DFT results

| compound | space group | case | method | remark | result |
|---|---|---|---|---|---|
| BaAu3Si | I4mm | (100) surface, 9.3 Å film | r2SCAN+SOC | - | N(E) within ~0.2 eV of EF 0.485 states/eV per atom |
| Ca3Pd2 | P4/mbm | - | r²SCAN | - | N(E) within ~0.2 eV of EF 0.368 states/eV per atom |
| Ba3Cu2O5 | - | slab model of the (010) surface, thickness t ≈ 8 Å (ordered-cell indices), Pb substitution at the outermost Ba sites | GGA-PBEsol | - | N(E) within ~0.2 eV of EF 0.456 states/eV per atom; spin polarization near EF -52.26 %; largest on-site spin moment 0.258 Bohr magnetons |
| HfPtPd2(100) | I4/mmm | 4.0 Å thick layer | r²SCAN | - | N(E) within ~0.2 eV of EF 0.387 states/eV per atom |
| La3V2N6(101) | I4/mmm | 7.6 Å thick layer | GGA-PBEsol | - | N(E) within ~0.2 eV of EF 0.311 states/eV per atom |
| Fe7Si | I4/mmm | - | PBEsol+SOC | - | N(E) within ~0.2 eV of EF 0.939 states/eV per atom; largest on-site spin moment 2.241 Bohr magnetons; magnitude of the largest atomic orbital magnetic moment 0.047 Bohr magnetons |
| V2AlC | R3m | (11-20) surface, 8.6 Å film | HSE | - | N(E) within ~0.2 eV of EF 0.366 states/eV per atom |
| CoPt2(110) | I4/mmm | 7.6 Å thick layer | GGA-PBEsol | - | N(E) within ~0.2 eV of EF 1.207 states/eV per atom; spin polarization near EF -47.34 %; largest on-site spin moment 2.062 Bohr magnetons |
| MgPtAs(110) | F-43m | 6.4 Å thick layer | GGA-PBEsol | doubtful | N(E) within ~0.2 eV of EF 0.441 states/eV per atom |
| Sc4Ag2ZnGa(11-20) | R-3m | 4.7 Å thick layer | DFT-LDA | - | N(E) within ~0.2 eV of EF 1.346 states/eV per atom |
| Nb4InC2Se | P-6m2 | (11-20) surface, 4.8 Å film | HSE | - | N(E) within ~0.2 eV of EF 0.320 states/eV per atom |
| ordered Mg0.5Zn1.5Rh(010) | P21/m | 4.0 Å thick layer | GGA-PBEsol | doubtful | N(E) within ~0.2 eV of EF 0.478 states/eV per atom |
| CoNi5(110) | P4/mmm | 5.2 Å thick layer | r2SCAN+SOC | doubtful | N(E) within ~0.2 eV of EF 1.245 states/eV per atom |
| MnSeF | P3m1 | nanosheet, thickness of 4 layers | rVV10 | - | N(E) within ~0.2 eV of EF 0.363 states/eV per atom; spin polarization near EF 99.74 %; largest on-site spin moment 3.796 Bohr magnetons |
| Sc6Ag5Sn(001) | Immm | 14.4 Å thick layer | rev-vdW-DF2 | - | N(E) within ~0.2 eV of EF 1.032 states/eV per atom |
| ScPtNiGa | P-6m2 | - | r²SCAN | - | N(E) within ~0.2 eV of EF 0.629 states/eV per atom |
| ordered Sr2.5Ca0.5Zn2(110) | P4/mmm | 10.9 Å thick layer | rev-vdW-DF2 | - | N(E) within ~0.2 eV of EF 1.006 states/eV per atom |
| Ta2NbC3(10-10) | P-3m1 | 10.9 Å thick layer | r²SCAN | - | N(E) within ~0.2 eV of EF 0.356 states/eV per atom |
| Ca2Pt2Cd | Immm | (010) surface, 5.8 Å film | HSE | - | N(E) within ~0.2 eV of EF 0.299 states/eV per atom |
| Fe3Co2 | P4/mmm | (110) surface, 4.0 Å film | HSE | - | N(E) within ~0.2 eV of EF 0.269 states/eV per atom; largest on-site spin moment 3.355 Bohr magnetons |
| Ti3W2Zn | - | (110) film, about 9 Å thick | BLYP | - | N(E) within ~0.2 eV of EF 1.294 states/eV per atom |
| RuCo4Al5 | P4/mmm | - | r²SCAN | - | N(E) within ~0.2 eV of EF 0.302 states/eV per atom |
| Ta5W4Al | P4/mmm | - | r2SCAN+SOC | - | N(E) within ~0.2 eV of EF 0.560 states/eV per atom |
| CaMgLa2 | P4mm | - | BEEF-vdW | - | N(E) within ~0.2 eV of EF 1.299 states/eV per atom; average vF 2.628 10⁵ m/s |
| ordered Hf0.75Ti0.25Te2 | R-3m | nanosheet, thickness of 2 layers | r2SCAN+D3(BJ) | doubtful | N(E) within ~0.2 eV of EF 0.205 states/eV per atom |
| TiTaIn2(110) | P4/mmm | 4.1 Å thick layer | r²SCAN | - | N(E) within ~0.2 eV of EF 1.028 states/eV per atom |
| BaIrRhB2(100) | I-4m2 | 7.8 Å thick layer | MS-B86bl | - | N(E) within ~0.2 eV of EF 0.315 states/eV per atom |
| Co8Cu(001) | I4/mmm | 5.2 Å thick layer | r²SCAN | - | N(E) within ~0.2 eV of EF 0.711 states/eV per atom; largest on-site spin moment 2.029 Bohr magnetons |
| Sc4Au3In(11-20) | R-3m | 7.2 Å thick layer | r²SCAN | - | N(E) within ~0.2 eV of EF 0.743 states/eV per atom |
| Ta2Nb | I4/mmm | (100) surface, 9.8 Å film | vdW-DF-cx | - | N(E) within ~0.2 eV of EF 0.851 states/eV per atom |
| MnFe4 | Fmmm | - | HISS | - | N(E) within ~0.2 eV of EF 0.324 states/eV per atom; spin polarization near EF -49.48 %; largest on-site spin moment 3.687 Bohr magnetons |
| Sc4FeGa(010) | C2/c | 11.5 Å thick layer | GGA-PBEsol | - | N(E) within ~0.2 eV of EF 1.027 states/eV per atom |